Computed values

- PdPtF6 (R-3), -1% uniaxial strain along [0001]: r2SCAN (remark: doubtful) min. F–1NN distance 1.970 Å